SnGeSeS [Pc]
functional: MACE-MPA-0 (machine-learned potential)
remark: doubtful: it includes the strain energy of another functional's geometry
enthalpy of mixing ΔH<sub>mix</sub> from the P21/c end members SnGeS<sub>2</sub> and SnGeSe<sub>2</sub>: 7.406 meV per atom

V5Ir [Cmmm]
functional: DFT-PBEsol
D(E) averaged from about 0.2 eV below to about 0.2 eV above E<sub>F</sub>: 0.772 states/eV per atom
polycrystalline shear modulus in the Voigt-Reuss-Hill approximation: 90.87 GPa
VRH-averaged elastic modulus E: 241.9 GPa
Hill-averaged Poisson ratio: 0.331
longitudinal wave velocity of the polycrystalline aggregate: 6.145 km/s
isotropic aggregate V<sub>S</sub>: 3.089 km/s

SnSe [P21/m], sheet, 4 layers
functional: EV93
remark: doubtful: the cells may differ in a second way, such as a distortion that only some of them made, so their differences needn't come from the stated change
average electron effective mass: 1.19 m_0

SrCaTi<sub>2</sub>F<sub>12</sub> [R-3m]
functional: DFT-r2SCAN
remark: doubtful
hole effective mass m<sub>h</sub>* harmonically averaged over directions: 3.119 m_0